DFT results

r2SCAN+rVV10 run on a free-standing (111) film of 5 cation layers cut from polar orthorhombic (Pca21) HfO2, polar axis c, with 4 H2O taken up on each face and 1 × (H⁺ taken off on the positive face and H⁺ added on the negative face) per 45 Å² cell (remark: not checked against measurements) finished: surface stress along the 7.11 Å cell edge (tensile positive) = 0.75 N/m, surface stress component perpendicular to the 7.11 Å axis (positive in tension) = 0.78 N/m, absolute off-diagonal component of the surface stress tensor, with one axis along the 7.11 Å cell edge = 0.01 N/m